Simulation summary

Migration of the C interstitial in NbSi2 (P6222, no. 180) (C adjacent to 2 Si and 1 Nb at the highest saddle for diffusion parallel to the (001) plane) was studied in r²SCAN, where its shortest C-Si interatomic distance equals 1.77 Å, its shortest C-Nb interatomic distance equals 2.24 Å, its distance from C to the nearest ideal Si lattice site equals 1.32 Å and its C jump distance equals 1.99 Å.
Within r²SCAN, the germanium–carbon pair, where germanium replaces silicon and carbon is displaced from the center of a vacant nickel site, in NiSi (Pnma, no. 62) (MnP-type lattice, 96-site supercell, 3.41 Å apart on sites 3.93 Å apart, with 1 host neighbour(s) in common, C next to 4 Si and 1 Ni) is found to have a shortest C-Si interatomic distance of 1.89 Å and a displacement of C from the ideal lattice site of 0.91 Å.